Simulation summary

We ran r2SCAN on MgCoRh2 (space group P4/mmm) and found that its CIE 1976 lightness is 84, its CIELAB a* (+ red, − green) is 0.00, its CIE 1976 b* coordinate is -1 and its C* is 1.

We ran r²SCAN+U+rVV10 on hexagonal K5V3Cl12 (space group P-62m) and found that its spin polarisation of the current is 100 %.